Simulation summary

rev-vdW-DF2 run on WV2MoSe8 (Cm, no. 8) finished: near-Fermi-level density of states (DOS, window half-width ≈ 0.4 eV) = 0.447 states/eV per atom, formation energy referenced to the Cm phases of WV3Se8 and WMo3Se8 = 0.478 meV/atom